DFT results

A defect pair of a substitutional Au dopant and a substitutional N dopant (AuSi–NSi) in diamond cubic Si [Fd-3m, cubic] (charge +1, spin 1/2, about C1 symmetry, nucleus: Si with 4 Si at 2.35 to 2.39 Å, 5.97 Å from the atom with the most spin) was studied in DD-PBE0 on HSE06 geometries, where its net spin within the atom's Voronoi cell equals 0.022 electrons.